First-principles data

| crystal | symmetry | functional | remark | alloy formation enthalpy from the I-42d parent compounds MgHfPt2Sb2 and MgHfPt2As2 [meV/atom] |
|---|---|---|---|---|
| ordered MgHfPt2Sb1.5As0.5 | No. 5 | mBEEF | doubtful: it includes the strain energy of another functional's geometry | 12.29 |